DFT results

Q: What does r2SCAN with semicore states give for an O atom (bonded to 1 In, 2 Ga and 1 Zn at 1.90 to 2.31 Å) in amorphous InGaZnO4 of low density (5.53 g/cm³) (defect-free, quenched sample 2) (remark: such values missed their lab check; a learned potential made the glass)?
A: The ¹⁷O QCC (C_Q) is 2.72 MHz.